Calculated properties

## PrZn (Pm-3m)
r2SCAN meta-GGA results
Pr 5d PDOS per atom integrated over occupied states: 2.7
praseodymium 5d band centre (filled states only, Fermi level at zero): -1.55 eV
Zn 3d PDOS per atom integrated over occupied states: 9.9
zinc 3d band centre (filled states only, Fermi level at zero): -7.23 eV

## intermetallic TiFeIn₅ (P4/mmm, #123)
r2SCAN meta-GGA results
Ti 3d PDOS per atom integrated over occupied states: 3.0
titanium 3d band centre (filled states only, Fermi level at zero): -1.57 eV
Fe 3d PDOS per atom integrated over occupied states: 6.9
iron 3d band centre (filled states only, Fermi level at zero): -2.55 eV
In 5s PDOS per atom integrated over occupied states: 1.1
indium 5s band centre (filled states only, Fermi level at zero): -6.18 eV

## Ta₄CoAs (tantalum cobalt arsenide) (I422, #97)
r2SCAN meta-GGA results
Ta 5d PDOS per atom integrated over occupied states: 4.1
tantalum 5d band centre (filled states only, Fermi level at zero): -2.37 eV
Co 3d PDOS per atom integrated over occupied states: 7.8
cobalt 3d band centre (filled states only, Fermi level at zero): -2.13 eV
As 4s PDOS per atom integrated over occupied states: 1.4
arsenic 4s band centre (filled states only, Fermi level at zero): -13.25 eV

## LaVO₃ (lanthanum vanadium oxide) (P2₁/c, #14)
r2SCAN+U results
O 2p PDOS per atom integrated over occupied states: 4.9
occupied O 2p band center relative to the valence band maximum: -4.26 eV

## Sc₈C₃P₂ (C2/m, #12)
r2SCAN meta-GGA results
Sc 3d PDOS per atom integrated over occupied states: 1.8
scandium 3d band centre (filled states only, Fermi level at zero): -2.23 eV
C 2p PDOS per atom integrated over occupied states: 3.5
carbon 2p band centre (filled states only, Fermi level at zero): -2.65 eV
P 3p PDOS per atom integrated over occupied states: 4.2
phosphorus 3p band centre (filled states only, Fermi level at zero): -3.34 eV

## intermetallic Mg₅NbIr₆ (Immm, #71)
r2SCAN meta-GGA results
Nb 4d PDOS per atom integrated over occupied states: 4.1
niobium 4d band centre (filled states only, Fermi level at zero): -3.61 eV
Ir 5d PDOS per atom integrated over occupied states: 8.4
iridium 5d band centre (filled states only, Fermi level at zero): -2.46 eV

## VS₂ (vanadium sulfide) (Fmm2, #42)
r2SCAN+rVV10 results
V 3d PDOS per atom integrated over occupied states: 3.8
occupied V 3d band center relative to the valence band maximum: -2.71 eV
S 3p PDOS per atom integrated over occupied states: 4.4
occupied S 3p band center relative to the valence band maximum: -3.31 eV

## VCuAl2 (P4/mmm)
r2SCAN meta-GGA results
V 3d PDOS per atom integrated over occupied states: 4.2
vanadium 3d band centre (filled states only, Fermi level at zero): -1.96 eV
Cu 3d PDOS per atom integrated over occupied states: 9.7
copper 3d band centre (filled states only, Fermi level at zero): -3.95 eV
Al 3p PDOS per atom integrated over occupied states: 2.4
aluminum 3p band centre (filled states only, Fermi level at zero): -4.12 eV